intermediate in the aqueous cleavage of the Si-H bond of Si(OSiH3)3-H (a cluster model of silicon's native oxide) by water (helped by NH3), 3 further explicit waters, etchant at 1 mol/L, associative path; at this point: adduct
functional: ωB97M-V/SMD//B3LYP-D4
Si-H Wiberg bond order (bond to the leaving group): 0.79
intrinsic atomic orbital charge on the central Si: 1.61 e
intrinsic atomic orbital charge on the leaving H: -0.25 e

second transition state in the aqueous oxidation of the Si-H bond of Si(OSiH3)3-H (a cluster model of silicon's native oxide) by ClO⁻, 3 further explicit waters, etchant at 1 mol/L, multistep oxidation; at this point: H-O forms, Si-H breaks and O-Cl breaks
functional: ωB97M-V/SMD//B3LYP-D4
Si-H Wiberg bond order (bond to the leaving group): 0.53
intrinsic atomic orbital charge on the central Si: 1.69 e
intrinsic atomic orbital charge on the leaving H: -0.20 e

second transition state in the aqueous oxidation of the Si-H bond of Si(GeH3)(SiH3)(OH)-H (a cluster model of SiGe) by HO2⁻, 3 further explicit waters, etchant at 1 mol/L, multistep oxidation; at this point: H-O forms, Si-H breaks, O-O breaks and H transfer
functional: ωB97M-V/SMD//B3LYP-D4
Si-H Wiberg bond order (bond to the leaving group): 0.53
intrinsic atomic orbital charge on the central Si: 0.91 e
intrinsic atomic orbital charge on the leaving H: -0.17 e

the first transition state in the aqueous oxidation of the Si-H bond of Si(GeH3)(SiH3)(OH)-H (a cluster model of SiGe) by H2O2, 3 further explicit waters, etchant at 1 mol/L, multistep oxidation; at this point: Si-O forms and H transfer
functional: ωB97M-V/SMD//B3LYP-D4
Si-H Wiberg bond order (bond to the leaving group): 0.78
intrinsic atomic orbital charge on the central Si: 0.79 e
intrinsic atomic orbital charge on the leaving H: -0.26 e
Si-O Wiberg bond order (forming bond): 0.32